GaSe-type Ga2SSe homobilayer with S-terminated inner faces, Se-terminated outer faces and Ga pairs mid-layer, sliding from the AbbA BccB to the AbbA CaaC stacking, stacking order: bottom → top, anions: uppercase
functional: LDA
remark: not checked against measurements
2D elastic tensor component C11 of one layer: 86.5 N/m
2D elastic tensor component C12 of one layer: 20.5 N/m